With r2SCAN+rVV10, we obtain for BiTeI (P3m1) (at 600 K) a κ_lat of 1.1 W/m·K, a phonon thermal conductivity of the isotopically pure crystal of 1.1 W/m·K, a lattice thermal conductivity at a crystallite size of 100 nm of 0.87 W/m·K, a lattice contribution to the thermal diffusivity of 1.0 mm²/s, an isochoric volumetric heat capacity of 1.07 MJ/(m³ K) and a heat-capacity-weighted anharmonic phonon linewidth as a percentage of frequency of 3.9.
Calculations on calcite-type AlBO3 (No. 167) (at T = 300 K) with DFT-r2SCAN yield a κ_lat of 44 W/m·K, a phonon thermal conductivity of the isotopically pure crystal of 45 W/m·K, a lattice thermal conductivity at a crystallite size of 100 nm of 29 W/m·K, a lattice contribution to the thermal diffusivity of 15 mm²/s, an isochoric volumetric heat capacity of 2.91 MJ/(m³ K) and a heat-capacity-weighted anharmonic phonon linewidth as a percentage of frequency of 0.55.